DFT results

Compound & Case & Functional & Remark & Result \\
\hline
monoclinic hafnia & Ta(Hf) defect, charge +1 & HSE06 & - & dNN(Ta–O) 1.94 angstrom; Ta–O stretching force constant for the nearest O atom 11.0 eV/Å²; d(Ta–O) for the 2nd closest O atom 1.97 angstrom; k_stretch(Ta–O) for the 2nd closest O atom to Ta 7.9 eV/Å²; Ta–O distance (3rd to 5th nearest O atoms) 2.06 angstrom; k_stretch(Ta–O) for the 3rd–5th nearest O 5.1 eV/Å² \\
one Ru atom coadsorbed with 0.25 monolayer of C on Co(0001) & - & RPBE & the adatom is metastable, as it's lower once it enters or rearranges the surface; the added element's arrangement is assumed & nearest-neighbour distance to C at the preferred adsorption site 1.87 angstrom; had at the global-minimum site (zero at the clean surface's outermost atom) 1.12 angstrom; q_Bader at the most stable adsorption site 0.43 e; absolute Hirshfeld spin moment of the adatom at its most stable site 0.36 Bohr magnetons \\